Compound, Case, Functional, Remark, Length of the shortest indium–oxygen bond [Å], Longest In-O bond distance [Å], Interatomic distance of the In-O bond (substrate to adsorbate) [Å]
bixbyite (Ia-3) In2O3 with a hydroxylated (111) face carrying bridging OH at an areal density of 3.4 nm⁻², "surface In atom (bonded to 5 O, and to O of the adsorbate; 1.4 Å below the adsorbate-free surface's top heavy atom; one of 2 alike) beside the adsorbed product of the step O-H* + Ti(OiPr)4 → O-Ti(OiPr)3* + iPrOH, coverage = 0.56/nm2", r²SCAN+rVV10, the product may have lower forms, 2.12, 2.27, 2.30